| Compound | Symmetry | System | Theory | Remark | Result |
|---|---|---|---|---|---|
| Mo2 S4 Se2 W1 | P3m1, no. 156 | electrons in the conduction band | HSE06 + SOC | - | thermoelectric power (TEP) at 900 K with doping of 1e+18 per cubic centimetre -572 μV/K; thermoelectric power (TEP) at 900 K with doping of 1e+19 per cubic centimetre -395 μV/K; thermoelectric power (TEP) at 900 K with doping of 1e+20 per cubic centimetre -202 μV/K; thermoelectric power (TEP) at 900 K with doping of 1e+21 per cubic centimetre -93 μV/K |
| Sr2NbMoO6 | C2/m | - | HSE06 | - | electronic dielectric constant 5.81; refractive index n 2.41; optical birefringence 0.068; reflectance R (hν < E_g) 0.171; electronic contribution to the polarizability 19.3 Å³ per formula unit |
| Co1 Cu1 O12 V4 | P1, no. 1 | at 300 K | r²SCAN+U | - | third-order force as a percentage of the second-order force for classical thermal displacements 16; % of heat-carrying phonon scattering from 4ph processes 22; off-diagonal contribution to lattice thermal conductivity in percent 27 |
| Au1 Ca1 Mg1 | Pnma, no. 62 | - | r²SCAN | without LO-TO splitting | highest phonon wavenumber at q = 0 (without LO–TO splitting) 242 cm⁻¹ |
| Fe1 S1 Se1 | Pmn2_1, no. 31 | at 600 K | r²SCAN | - | κ_ph ∥ a 15 W/m-K; κ_lat (b axis) 11 W/m-K; lattice part of the thermal conductivity along c 11 W/m-K |
| Cl4 Co1 Rb2 | Pnma, no. 62 | - | r²SCAN+U+rVV10 and HSE06 | - | highest infrared-active longitudinal optical mode frequency 347 cm⁻¹ |
| foordite SnNb2O6 | - | inner-shell 3d electrons of Nb atoms, reference: niobium, in space group 229 | r²SCAN | - | core-level-to-VBM binding energy difference 205.76 eV; core-level shift 3.46 eV; core-level shift excluding final-state screening 2.02 eV; core-hole screening contribution to the binding energy shift 1.44 eV |
| Ag1 Hg2 In1 Te4 | I-42m, no. 121 | electrons in the conduction band | HSE06 + SOC | - | largest ratio of power factor to scattering time at 900 K with a thermopower of at least 100 μV/K in magnitude 3.7 ×10¹⁰ W/(m K² s) |
| CsMn4Cl9 | I41/a | - | r²SCAN+U+rVV10 | - | mean vibrational wavenumber of the Cs sublattice 48 cm⁻¹; mean vibrational wavenumber of the Mn sublattice 149 cm⁻¹; mean vibrational wavenumber of the Cl sublattice 166 cm⁻¹ |
| B6 O12 S1 Zn4 | I-43m, no. 217 | hole-type charge carriers | r²SCAN + SOC | The holes are so heavy that they may hop rather than move in bands, which the calculation assumes | thermoelectric power (TEP) at 300 K with doping of 1e+18 per cubic centimetre 837 μV/K; thermoelectric power (TEP) at 300 K with doping of 1e+19 per cubic centimetre 639 μV/K; thermoelectric power (TEP) at 300 K with doping of 1e+20 per cubic centimetre 441 μV/K; thermoelectric power (TEP) at 300 K with doping of 1e+21 per cubic centimetre 243 μV/K |
| Ag1 Au1 Cl4 | C2/c, no. 15 | - | r²SCAN + SOC | The undoped crystal's own electrons and holes change the coefficient by 10 μV/K or more up to 10¹⁸ per cm³ at 600 K and up to 10¹⁹ at 900 K, and the second set's often at heavier doping and lower temperature too. Those values, of which some even have their sign reversed, hang on the gap, and on giving electrons and holes the same relaxation time. r2SCAN usually makes a gap too narrow. HSE06 gives these bands a gap of 1.83 eV | intrinsic conductivity per unit relaxation time (σ/τ) at T = 600 K 0.0043 ×10¹⁸ per Ω m s; intrinsic conductivity per unit relaxation time (σ/τ) at T = 900 K 0.084 ×10¹⁸ per Ω m s |
| Cr4 F11 O1 | P1, no. 1 | - | r²SCAN+U | - | formation energy relative to the convex hull 28 meV atom⁻¹; theoretical density 3.93 g/cm3 |
| Ni2In-type CaH2 | P6_3/mmc, no. 194 | hole-type charge carriers | HSE06 + SOC | - | thermoelectric power (TEP) at 900 K with doping of 1e+18 per cubic centimetre 524 μV/K; thermoelectric power (TEP) at 900 K with doping of 1e+19 per cubic centimetre 328 μV/K; thermoelectric power (TEP) at 900 K with doping of 1e+20 per cubic centimetre 144 μV/K |
| CuHg2GaS4 | I-4 | - | r²SCAN + SOC | The undoped crystal's own electrons and holes change the coefficient by 10 μV/K or more up to 10¹⁸ per cm³ at 300 K, up to 10²⁰ at 600 K and up to 10²⁰ at 900 K, and the second set's often at heavier doping and lower temperature too. Those values, of which some even have their sign reversed, hang on the gap, and on giving electrons and holes the same relaxation time. r2SCAN usually makes a gap too narrow. HSE06 gives these bands a gap of 0.97 eV | intrinsic a-axis thermopower at 300 K -217 μV/K; intrinsic a-axis thermopower at 600 K -119 μV/K; intrinsic a-axis thermopower at 900 K -94 μV/K; S_c (undoped, 300 K) -211 μV/K; S_c (undoped, 600 K) -111 μV/K; S_c (undoped, 900 K) -88 μV/K |
| F6 Li1 Nb1 | R-3, no. 148 | electrons in the conduction band | HSE06 + SOC | The electrons are so heavy that they may hop rather than move in bands, which the calculation assumes | thermoelectric power (TEP) at 600 K with doping of 1e+18 per cubic centimetre -899 μV/K; thermoelectric power (TEP) at 600 K with doping of 1e+19 per cubic centimetre -701 μV/K; thermoelectric power (TEP) at 600 K with doping of 1e+20 per cubic centimetre -502 μV/K; thermoelectric power (TEP) at 600 K with doping of 1e+21 per cubic centimetre -303 μV/K |
| Ag3 As1 S4 | Pmn2_1, no. 31 | - | r²SCAN | - | electronic dielectric constant 7.47; ionic part of the relative permittivity 2.61; refractive index n 2.73; optical birefringence 0.043; reflectance R (hν < E_g) 0.215; electronic contribution to the polarizability 29.5 Å³ per formula unit |